| formula | space group | case | method | result |
|---|---|---|---|---|
| KNaMoO2F4 | P4/nmm, no. 129 | - | r2SCAN+rVV10 | net spin moment 0.00 μ_B/atom |
| CrTa17N9 | Cm | double counting: following, bands: pbesol, kelvin: 600 | PBEsol+DMFT at 600 K, paramagnetic | gap in the paramagnetic DMFT spectral function 0.0 eV; m*/m_DFT from DMFT 1.47; DMFT Sommerfeld coefficient C_el/T per formula unit 45.9 mJ/(mol K²); local magnetic moment at long times in dynamical mean-field theory 1.56 μB; instantaneous local moment (DFT+DMFT) 2.5 μB |
| ZrMoO5 | P2_1/c, no. 14 | - | r2SCAN+rVV10 | calculated VBM–CBM gap 2.29 eV |
| Rh3O4F | Cm, no. 8 | - | HSE06 | calculated VBM–CBM gap 2.14 eV |
| Li3O | P-3m1 | - | r2SCAN | formation energy from the elements -1.47 eV atom⁻¹ |
| Mn3Ru | Immm, no. 71 | - | r2SCAN | net spin moment 0.00 μ_B/atom |
| Gd2PdAuSe5 | C2/m, no. 12 | - | r2SCAN+rVV10 | volume 27.3 Å³/atom |
| Co2MnO5(OH) | Cm | - | r2SCAN | shear modulus 103 GPa; Young's modulus 262 GPa |
| Y2TaPdS6 | Pnma, no. 62 | - | r2SCAN+rVV10 | crystal density 5.16 g/cm^3; formation energy with respect to competing phases 38 meV atom⁻¹; atomization energy per atom 5.63 eV atom⁻¹ |
| SrNbWO6 | Pnma, no. 62 | - | r2SCAN | volume 13.4 Å³/atom |
| Th5Fe4OsC5H5 | P4_2/m, no. 84 | double counting: fixed, bands: r2scan, kelvin: 600 | r2SCAN+DMFT at 600 K with a fixed double counting | percentage of magnetic-ion-derived states at the poorer edge of the DMFT gap E_g, reported as 0 if E_g is zero or set by a wide band 0.00 % |
| Ca2HfMnC2N2 | P63/mmc | double counting: fixed, bands: r2scan, kelvin: 600 | r2SCAN+DMFT at 600 K with a fixed double counting | percentage of magnetic-ion-derived states at the poorer edge of the DMFT gap E_g, reported as 0 if E_g is zero or set by a wide band 0.00 % |